| compound | system | theory | remark | result |
|---|---|---|---|---|
| amorphous In-Ga-Zn oxide (In:Ga:Zn = 3:1:1) | Zn atom (bonded to 4 O; 3.94 Å from the defect) at an O vacancy (charge +2; the missing O was bonded to 3 In and 1 Zn; nearest metals In at 2.2 Å, In at 2.4 Å, Zn at 2.7 Å, In at 2.7 Å and Zn at 2.9 Å) | r2SCAN | such values missed their lab check; a learned potential made the glass | ⁶⁷Zn quadrupole coupling constant (C_Q) 14.5 MHz; asymmetry parameter of the nuclear quadrupole interaction 0.74 |
| amorphous indium gallium zinc oxide with an atomic ratio of In:Ga:Zn = 10:1:1 | O atom (neighbours Zn at 2.05 Å (which has 4 O), In at 2.21 Å (5 O), In at 2.22 Å (5 O), In at 2.27 Å (5 O); 1.64 Å from the defect) at an O vacancy (charge +2; the missing O was bonded to 2 In and 1 Zn; nearest metals Zn at 1.9 Å, In at 2.2 Å, In at 2.3 Å, In at 3.2 Å and In at 3.5 Å) | LAK ΔSCF on r²SCAN geometries | not checked against measurements; a learned potential made the glass; without the cell's charged background, about 0.2 eV higher per unit of positive charge | ΔEB(O 1s) with respect to the pristine-film O average 0.60 eV |
| amorphous Ga-Zn-O with Ga:Zn = 1:1 | O atom (bonded to 1 Ga and 3 Zn; 3.98 Å from the defect) at interstitial H (charge -1; as a hydroxyl; nearest metals Zn at 2.5 Å, Zn at 2.6 Å, Zn at 3.0 Å, Ga at 3.0 Å and Zn at 3.2 Å) | r2SCAN | not checked against measurements; a learned potential made the glass; metals trap two of the electrons; without the cell's charged background, about 0.2 eV higher per unit of positive charge; with the core hole its sign may differ | ΔEB(O 1s, initial state) with respect to the pristine-film O average 0.22 eV; initial-state O 1s core-level binding energy shift relative to the same atom in the defect-free structure -0.01 eV |
| interstitial O near the interface of amorphous Al2O3 on amorphous SiO2 | 2.0 Å into the amorphous Al2O3 from interface 1, bonded to 3 Al at charge +2, bonded to 4 Al at charge -2 | HISS | one site in one model; includes a wider rearrangement of the stack; the defect moves or rebonds away from this site; not converged with the cell's size; the same calculation in HSE06 missed its lab check | disproportionation energy U_eff for 2 D^q → D^(q+1) + D^(q−1), q = +1 1.71 eV; disproportionation energy U_eff for 2 D^q → D^(q+1) + D^(q−1), q = 0 0.70 eV |
| near-interface N_O plus H in an a-HfO2/a-In3GaZn2O8 stack | 0.5 Å deep in a-In3GaZn2O8, measured from interface 1 | HISS | one site in one model; a metastable level in HSE06; the glass itself may hold the carrier; the passivant doesn't stay bonded at the defect; a nearby site is lower; a lower state of another sort isn't counted; includes a wider rearrangement of the stack; the same calculation in HSE06 missed its lab check | ε(+4/+3) − E_VBM, a-In3GaZn2O8 2.38 eV |
| a Si dangling bond (backed by two Si and one Ge) near the interface of SiO2 on Si0.5Ge0.5(001) strained to Si | 0.8 Å into the Si0.5Ge0.5 from interface 2, total charge 0, reaction: Si• + HCl → Si-Cl + H | r²SCAN+rVV10 | one path at one site in one model; a route with other bond changes is lower; the released atom ends up bonded, not free; more than one step, with one saddle converged; not checked against measurements | forward barrier height 0.44 eV; back-reaction barrier, Eb,rev 1.41 eV |
| amorphous Ga-Zn-O with Ga:Zn = 2:1 | O atom (bonded to 3 Ga and 1 Zn; to 2 Ga and 1 Zn without the defect; 2.80 Å from the defect) at interstitial H (charge -1; as a hydroxyl; nearest metals Ga at 2.4 Å, Ga at 2.6 Å, Ga at 2.9 Å, Zn at 3.0 Å and Ga at 3.1 Å) | r2SCAN | such values missed their lab check; a learned potential made the glass; metals trap two of the electrons | C_Q(¹⁷O) 2.26 MHz; asymmetry parameter of the nuclear quadrupole interaction 0.29 |
| bare Si0.5Ge0.5(100), with buckled dimers (p(2×2)) | C atom (in CO; bonded to O, and to Si of the surface) of reacted Mo(CO)6 (split into C5MoO5 (on Ge and Si) and CO (on Si)), coverage 0.82 per nm² | r²SCAN+rVV10 | one random arrangement of the alloy; other products may be lower | d_C-O 1.14 Å; bond length between adsorbate C and surface Si 1.84 Å; z coordinate relative to the highest non-hydrogen atom of the slab without adsorbate 0.8 Å |
| dried amorphous SiO2, with strained, exposed Si and 1.4 free OH per nm² | C atom (bonded to 2 H, N and C) of intact adsorbed (3-aminopropyl)triethoxysilane, coverage 0.69 per nm² | HSE06 ΔSCF on r²SCAN+rVV10 geometries | not checked against measurements; one small patch, and a learned potential made the glass; the surface is metastable, as it has a lower form | core-level C 1s binding-energy shift (relative to C bonded to 2 H, N and C in gaseous APTES) 1.47 eV |
| breakdown of Ir(CH2CHCH2)(CO)2 already adsorbed on iridium (100) into Ir(CO)2* and CH2CHCH2* | - | harmonic transition-state theory on rev-vdW-DF2 | this method missed its lab check on barriers | log10(k1/s⁻¹), forward step, T = 200 °C 11.8; log10(k1/s⁻¹), forward step, T = 300 °C 12.0; log10(k1/s⁻¹), forward step, T = 400 °C 12.2; log₁₀(k_−1/s⁻¹), reverse step, per site with θ = 1 for each reacting adsorbate, T = 300 °C 8.7 |
| InP | In-on-P antisite (In_P), net spin moment: 1 μB for charge -1, 0 μB for charge -2 | HISS | such values missed their lab check | E_abs for electron photoemission to the conduction band from q = -2 (vertical) 0.52 eV; vertical luminescence energy for valence-band hole capture, initial defect charge -2 1.21 eV |
| MoBr4 adsorbed on Si-terminated Mo3Si(110) precovered with 17.7 Mo per nm² | 1.35 nm² cell | rev-vdW-DF2 | an adsorbed state may be short-lived; it may split as it lands | shortest Mo_ads–Mo_surf distance 2.35 Å; nearest-neighbour Br_ads–Mo_surf distance 2.67 Å; largest Mo-Br bond length inside the adsorbate 2.78 Å |